{"compound": "aqueous [VF5(OH)]²⁻", "system": "octahedral, doublet", "method": "ωB97M-V/SMD//B3LYP-D4 with no outer waters", "minimum V–F Wiberg bond order": 0.46, "maximum V–F Wiberg bond index": 0.64, "Wiberg index for the vanadium–hydroxide bond": 0.77}